When Cu2MgO4 (space group Fd-3m) is calculated with r²SCAN+U, the E_f is -1.26 eV/atom.
When AgBSe2 (space group Pna21) (temperature: 900, bands: hse06, carriers: electrons, doping: 19) is calculated with AMSET without the carriers' screening of phonons (r²SCAN's bands fitted to HSE06's, with spin-orbit coupling), the Fröhlich scattering rate for electrons in the pristine material at 900 K is 129.5 per ps and the S (AMSET, ne = 10¹⁹ cm⁻³, T = 900 K) is -394 μV K⁻¹.
When As2O3 (space group P21) is calculated with r²SCAN+D4, the ρ_calc is 4.08 g/cm³ and the ΔE vs. competing phases is 6 meV/atom. When As2O3 (arsenolite, Fd-3m) is measured, the density is 3.86 g/cm³ (298 K).
When the (213) surface of Cu3Ge (space group I4/mmm) is calculated with DFT-r2SCAN, the work function Φ is 4.59 eV. As measured, Cu3Ge (Pmmn) has a work function of 4.47 eV (epitaxial film on sapphire, average value, Kelvin probe force microscopy).